Computed values

TM gives Al3In2PAs4 in Cm (remark: doubtful: it includes the strain energy of another functional's geometry) a ΔE_f of -0.3 eV per atom.

hybrid DFT (HSE06) gives Cu4Ge in P4/nbm a mean atomic volume of 14 A^3/atom.

r2SCAN+SOC gives a neutral Te-on-Se antisite in Nb4GaTe6Se2 in Imm2 (26-atom cell, from the pure elements) (remark: doubtful: it includes the strain energy of another functional's geometry) an energy of formation of 0.9 eV.

DFT (r2SCAN) gives Ag incorporated on the Pd sublattice (next to 4 Cu, 4 In and 3 Ni) in In2CuNiPd in P3m1 (doped with 16.7% silver) a unit-cell parameter a of 4.324 angstrom, a c-axis lattice parameter of 10.63 angstrom, a mean dopant-site bond length (CN = 11) of 2.808 angstrom and an atomic volume change ΔΩ/Ω_0 of 0.726 %.

LAK gives N incorporated on the O sublattice (6-fold site) in tetragonal STO in I4/mcm (doped with 4.17% nitrogen) a total spin magnetic moment of the cell of 1 Bohr magnetons and a maximum atom-resolved spin moment of 0.480 Bohr magnetons.

DFT (PBEsol) predicts that Cl incorporated on the Te sublattice in Th3P4-type La3Te4 (1 of 16 replaced) has a substitution energy of -0.4 eV.

hybrid DFT (HSE06) gives a neutral Zn-on-Cd antisite (site 3 of 4) in MgCd4Zn3S8 in Cm (32-atom cell) a calculated widest band gap in the vicinity of the Fermi level of 2.665 eV and a calculated energy of the lowest unoccupied state relative to the highest occupied state of 2.665 eV.

DFT (r2SCAN) predicts that Co2Si3Ge in Pn-3m has a volumetric mass density of 5.867 g/cc, a nearest-neighbor distance averaged over all atoms of 2.329 angstrom, a unit-cell parameter a of 5.378 angstrom, an average distance d_avg from Si to the 4 nearest atoms of 2.329 angstrom and an average distance d_avg from Ge to the 4 nearest atoms of 2.329 angstrom.

PET-OMat-S (machine-learned potential) predicts that Zr2NiGeSi in C2/m has a ΔE_f of -0.9 eV per atom.

HSE12s gives Ru incorporated on the Fe sublattice in FeMnSi2 in P4/mmm (1 of 8 replaced) a DOS within ~0.4 eV of E_F of 0.389 states/eV per atom.

r2SCAN+rVV10 gives a neutral P vacancy (site 4 of 4) in Al3Ga5N4P4 in Pm (32-site supercell) a calculated energy of the lowest unoccupied state relative to the highest occupied state of 0.000 eV.

PET-OMat-S (machine-learned potential) predicts that Ca incorporated on the Mg sublattice (next to 4 Pt and 4 Rh) in Pt2RhMg3 in P-3m1 (1 of 24 replaced) has a substitution energy of 0.8 eV.

EAM (force field) gives the Cu4Pt5Mo(110) surface in P4/mmm (3.9 Å thick layer) a γ_surf of 2.5 J/m2.

r2SCAN+rVV10 gives the (100) surface of Cs2AuMnBr6 in I4/mmm (7.7 Å film) (remark: doubtful: it includes the strain energy of another functional's geometry) a γ_surf of 0.2 J/m2.

r2SCAN+rVV10 predicts that the MnSc2Ge2(100) surface in P4/mbm (13.0 Å thick layer) (remark: not the ground state) has a DOS within ~0.2 eV of E_F of 0.511 states/eV per atom, a spin polarisation of the electronic states near the Fermi level of 1.40 % and a maximum atom-resolved spin moment of 4.207 Bohr magnetons.

DFT (LDA) gives the PdCoZr4(101) surface in P4/mcc (6.2 Å thick layer) (remark: doubtful: it includes the strain energy of another functional's geometry) a γ_surf of 2.1 J/m2.

TM gives a neutral N interstitial in Pd4ScCa2Ge3 in P-4m2 (30-atom cell, μ_i = μ_i(pure element)) (remark: doubtful: it includes the strain energy of another functional's geometry) an energy of formation of -0.1 eV.

MACE-MPA-0 (machine-learned potential) gives Li incorporated on the Ni sublattice (next to 2 Co, 2 Mn, 6 Ni and 2 Pd) in Ni3Pd3CoMn in P4mm (1 of 12 replaced) a substitution energy of 0.0 eV.

WC predicts that a neutral Te vacancy (next to 1 Cd and 5 Sn) in Sn4CdTe5 in I4/mmm (50-site supercell) has a DOS within ~0.4 eV of E_F of 0.193 states/eV per atom.

DFT (LDA) gives the (010) surface of Y5HfP6 in C2/m (17.6 Å film) a DOS within ~0.2 eV of E_F of 0.199 states/eV per atom.

DFT (r2SCAN) predicts that Nb incorporated on the Sc sublattice in 2H-CuScO2 (1 of 8 replaced) has a total spin magnetic moment of the cell of 2 Bohr magnetons.

DFT (PBEsol) gives USbBi in P4/nmm a DOS within ~0.4 eV of E_F of 2.254 states/eV per atom and a maximum atom-resolved spin moment of 1.977 Bohr magnetons.

PET-MAD-S 1.6 (machine-learned potential) predicts that the (010) surface of Ti3Se4 in C2/m (8.7 Å film) has a γ_surf of 0.7 J/m2.

MACE-MPA-0 (machine-learned potential) predicts that Pt incorporated on the Ge sublattice in rutile germania in P4_2/mnm (1 of 8 replaced) has a substitution energy of 3.9 eV.

DFT (PBEsol) predicts that NaRhF6 in Fm-3m has a ΔE_f of -1.8 eV per atom.

DFT (r2SCAN) gives Pt4RuTa in F-43m a ΔE_f of 0.0 eV per atom.

PBEsol+D3(BJ) predicts that Ba3As2S8 in P-3m1 has an effective mass of electrons of 0.27 mₑ.

r2SCAN+rVV10 predicts that CrCu2Se4 in I-42m has a unit-cell parameter a of 5.379 angstrom and a c-axis lattice parameter of 10.55 angstrom.

DFT (r2SCAN) gives BaSbO3 in R-3 a mean atomic volume of 15 A^3/atom.

hybrid DFT (HSE06) gives the (110) surface of FeCo5 in P4/mmm (10.4 Å film) a maximum atom-resolved spin moment of 3.337 Bohr magnetons.

DFT (LDA) predicts that the Zn5Hf4Ca(110) surface in P4/mmm (9.4 Å thick layer) has a DOS within ~0.2 eV of E_F of 0.834 states/eV per atom.

MACE-MPA-0 (machine-learned potential) predicts that the CrTiC(11-20) surface in R3m (8.9 Å thick layer) has a γ_surf of 2.6 J/m2.